DFT results

[DFT (r2SCAN)] Ta2W3Si10 (space group C2/m), (111) face: γ_surf = 2.5 J/m^2
[DFT (r2SCAN)] KInTe (space group Pnma), (101) face: γ_surf = 0.2 J/m^2
[DFT (r2SCAN)] Y4AsSe3 (space group P4/mmm), (001) face: γ_surf = 0.6 J/m^2
[DFT (r2SCAN)] Ir3Ge (space group I4/mcm), (101) surface: γ_surf = 2.1 J/m^2
[DFT (r2SCAN)] NiRuAl2 (space group P4/mmm), (211) surface, no spin: γ_surf = 2.5 J/m^2
[DFT (r2SCAN)] GeRu3O8 (space group Pmmm), (010) surface: γ_surf = 1.5 J/m^2
[DFT (r2SCAN)] titanium silicon carbide (space group P6_3/mmc), (0001) face: γ_surf = 2.8 J/m^2
[DFT (r2SCAN)] bismuth silicon oxide (space group I23), (110) face: γ_surf = 0.6 J/m^2
[DFT (PBEsol)] Mg3GaN (space group Pm-3m), (221) face: γ_surf = 1.1 J/m^2
[r2SCAN+rVV10] ordered GeSe0.875S0.125 (space group P-1), (-112) face: γ_surf = 0.3 J/m^2
[r2SCAN+rVV10] Bi2Mo3Te3 (space group C2/m), (100) face: γ_surf = 0.3 J/m^2
[r2SCAN+rVV10] CsNaY3(O2)F9 (space group Ama2), (100) face: γ_surf = 0.7 J/m^2
[r2SCAN+rVV10] Cs2GeCl2F2 (space group Fmm2), (110) face: γ_surf = 0.2 J/m^2
[DFT (r2SCAN)] In2B3Se3 (space group P-1), (313) face: γ_surf = 0.2 J/m^2
[DFT (r2SCAN)] Cu13Al2SnS16 (space group Cm), (001) face: γ_surf = 0.2 J/m^2
[r2SCAN+rVV10] SiSF8 (space group R3m), (01-12) face (remark: may be polar): γ_surf = 0.2 J/m^2